Computed values

| Formula | Symmetry | Case | Method | Surface energy γ [J/m2] |
|---|---|---|---|---|
| 2H-TaSe2 | P63/mmc | (0001) surface | r²SCAN+D4 | 0.15 |